{"compound": "scheelite-type ScVO4", "system": "Sc-site Nb, 1/8 substitution", "method": "HSE06 hybrid DFT", "a [Å]": 4.833, "unit-cell edge length c [Å]": 10.62, "average bond length at the dopant site (8 nearest neighbors) [Å]": 2.118, "change in cell volume per atom [%]": -0.430}
{"compound": "orthorhombic HgZn2S3", "space_group": "Fdd2, #43", "system": "(010) surface plane, 5.9 Å thick film", "method": "BEEF-vdW", "EA [eV]": 4.27}
{"compound": "trigonal Ru2CoAl3", "space_group": "P-3m1, #164", "system": "(11-20) surface plane, 10.4 Å thick film", "method": "HSE06 hybrid DFT", "magnetic moment per atom [Bohr magnetons per atom]": 0.21}
{"compound": "SrRuSi2", "system": "(010) film, about 8 Å thick (on the ordered crystal's own axes)", "method": "DFT (PBEsol)", "calculated electronic band gap [eV]": 0.00}
{"compound": "tetragonal SrNbIr2Al", "space_group": "I-4m2, #119", "system": "Nb-site Zr, 1/5 substitution", "method": "r2SCAN meta-GGA", "N(E) within ~0.4 eV of E_F [states/eV per atom]": 0.716}
{"compound": "tetragonal RhGa4Al", "space_group": "I4/mcm, #140", "method": "r2SCAN meta-GGA", "calculated electronic band gap [eV]": 0.00}
{"compound": "Ag2HfCl6", "system": "neutral Ag vacancy in a sheet, 36-atom cell, from the pure elements", "method": "r²SCAN+D3(BJ)", "remark": "doubtful: it includes the strain energy of another functional's geometry", "ΔE_f [eV]": 1.10}
{"compound": "rhombohedral CaHgBr2", "space_group": "R-3m, #166", "method": "r2SCAN meta-GGA", "enthalpy of formation [eV/atom]": -1.76}
{"compound": "rhombohedral PdPbF6", "space_group": "R-3m, #166", "system": "Pd-site Cr, 1/4 substitution", "method": "r2SCAN meta-GGA", "total spin magnetic moment of the cell [Bohr magnetons]": 2, "largest local magnetic moment (spin contribution) [Bohr magnetons]": 1.777}
{"compound": "monoclinic GaS", "space_group": "C2/m, #12", "method": "GW (G₀W₀@r²SCAN)", "calculated maximum gap around the Fermi energy [eV]": 3.074, "calculated HOMO-LUMO gap [eV]": 3.074, "measured": "GaS (P63/mmc): band gap = 2.5 eV"}
{"compound": "Sc6IrSb2", "space_group": "P-62m", "system": "(10-10) surface, 6.6 Å film", "method": "r2SCAN meta-GGA", "N(E) within ~0.2 eV of E_F [states/eV per atom]": 1.014}
{"compound": "tetragonal CrNi9Cu2", "space_group": "P4/mmm, #123", "system": "neutral antisite Ni on the Cr sublattice, 48-atom supercell, referenced to the pure elements", "method": "MACE-MPA-0 (machine-learned potential)", "ΔE_f [eV]": 0.33}
{"compound": "tetragonal Ta3W4Mo", "space_group": "P4/mmm, #123", "system": "Ta-site Bi (site 2 of 2), 1/12 substitution", "method": "HSE06 hybrid DFT", "substitutional energy [eV]": 3.44}
{"compound": "rutile WO2", "space_group": "P42/mnm, #136", "system": "(101) surface plane, 4.7 Å thick film", "method": "rev-vdW-DF2", "work function φ [eV]": 4.21, "measured": "WO2 (P21/c): work function = 4.95 eV"}
{"compound": "tetragonal NiCu8", "space_group": "I4/mmm, #139", "system": "(001) surface plane, 5.3 Å thick film", "method": "N12", "work function φ [eV]": 4.29}
{"compound": "Ba2ZnAl", "space_group": "R3m", "system": "(11-20) surface, 6.7 Å film", "method": "HSE06 hybrid DFT", "remark": "doubtful: it includes the strain energy of another functional's geometry", "surface formation energy [J/m2]": 0.49}
{"compound": "hexagonal Ti2PtNiAl2", "space_group": "P-6m2, #187", "system": "neutral antisite Al on the Pt sublattice, supercell of 36 atoms", "method": "r2SCAN meta-GGA", "N(E) within ~0.4 eV of E_F [states/eV per atom]": 0.731}
{"compound": "tetragonal WPt3Cu2", "space_group": "P4/mmm, #123", "method": "DFT (PBEsol)", "bulk modulus [GPa]": 246}
{"compound": "CoPtCuAl5", "system": "(110) film, about 8 Å thick", "method": "DFT-LDA", "magnetic moment per atom [Bohr magnetons per atom]": 0.00}
{"compound": "trigonal Ba3Zr2TaO9", "space_group": "P-3m1, #164", "system": "neutral antisite Ba on the Zr sublattice, supercell of 30 atoms", "method": "r2SCAN meta-GGA", "mean outward relaxation of the nearest neighbours around the defect [Å]": 0.266, "largest host-atom relaxation distance [Å]": 0.886}
{"compound": "SnC3Si12", "space_group": "Fmm2", "method": "DFT (PBEsol)", "enthalpy of formation [eV/atom]": 0.27}
{"compound": "YPd2Sn", "space_group": "Fm-3m", "system": "(110) surface, 9.5 Å film", "method": "r²SCAN+SOC", "N(E) within ~0.2 eV of E_F [states/eV per atom]": 0.593}
{"compound": "MgPt5Zn4", "space_group": "P4/mmm", "method": "HSE06 hybrid DFT", "N(E) within ~0.2 eV of E_F [states/eV per atom]": 0.177}
{"compound": "cubic Nb6IrNi", "space_group": "Pm-3, #200", "system": "Ir-site Au, 1/4 substitution", "method": "WC", "N(E) within ~0.4 eV of E_F [states/eV per atom]": 0.998}
{"compound": "tetragonal Rh2AgGa2", "space_group": "P4/mbm, #127", "system": "neutral Ag vacancy, 30-atom supercell, referenced to the pure elements", "method": "MACE-MPA-0 (machine-learned potential)", "ΔE_f [eV]": 0.33}
{"compound": "triclinic Ga4Al4P7As", "space_group": "P1, #1", "system": "neutral H interstitial, supercell of 32 atoms", "method": "N12-SX", "calculated maximum gap around the Fermi energy [eV]": 1.579, "calculated HOMO-LUMO gap [eV]": 0.000}
{"compound": "cubic LiBC4N4", "space_group": "P-43m, #215", "system": "B-site Ge, 1/4 substitution", "method": "DD-r²SCANH", "total spin magnetic moment of the cell [Bohr magnetons]": 1, "largest local magnetic moment (spin contribution) [Bohr magnetons]": 0.125}
{"compound": "YSeF", "space_group": "P4/nmm", "system": "(101) surface, 10.1 Å film", "method": "DFT (PBEsol)", "calculated electronic band gap [eV]": 1.28}
{"compound": "trigonal Ag2Al3", "space_group": "P-3m1, #164", "method": "HSE06 hybrid DFT", "N(E) within ~0.4 eV of E_F [states/eV per atom]": 0.272}
{"compound": "hexagonal YHBrI", "space_group": "P63mc, #186", "system": "2D slab, 4-layer", "method": "HSE06+D3", "energy of cleavage [J/m2]": 0.18}
{"compound": "A15 V3Co", "system": "Co-site Sb, 1/8 substitution", "method": "HSE06 hybrid DFT", "N(E) within ~0.4 eV of E_F [states/eV per atom]": 0.666}
{"compound": "rhombohedral VGaO2", "space_group": "R-3m, #166", "method": "r2SCAN meta-GGA", "enthalpy of formation [eV/atom]": -1.88}